Computed values

formula, case, functional, remark, result
clean Al(111), "band of the skeletal bend at C bonded to three C and Ru (mixed with the rock of CH3 bonded to C; the higher in wavenumber of 2 such; one mode per cell) at the reacting site after the step Ru(dmbd)(CO)3 → Ru(dmbd)(CO)2* + CO* (dmbd = 2,3-dimethylbutadiene), supercell cross-section 1.1 nm²", rev-vdW-DF2, such values missed their lab check in r2SCAN+rVV10; the product may have lower forms, harmonic wavenumber 579 cm-1
"hydroxylated monoclinic HfO2(-111), with 2.3 terminal OH and 2.3 bridging OH per nm²", "C atom (bonded to H and C, and to O of the surface) of intact adsorbed C2H2, coverage 0.76 per nm²", HSE06 ΔSCF on r2SCAN+rVV10 geometries, "its lab check passed, but had no case like this; a bond of the surface opens", "core-level C 1s binding energy (from the vacuum level of the adsorbate-free surface, calibrated to one measured line) 290.56 eV"
gaseous InCl3(OH2), name: aquatrichloroindium, binary-encounter-Bethe (BEB) theory on G0W0 levels//ωB97X-D3(BJ), not checked against measurements, electron energy at the peak of the ionization cross section 74 eV
Mg interstitial in a-Ti35Al15N50, "geometry-optimized from the largest cavities, site average", RPBE on r2SCAN geometries, "not checked against measurements; a learned potential made the glass; an estimate, as the glass settled further at some sites", solution energy (against bulk Mg) 0.19 eV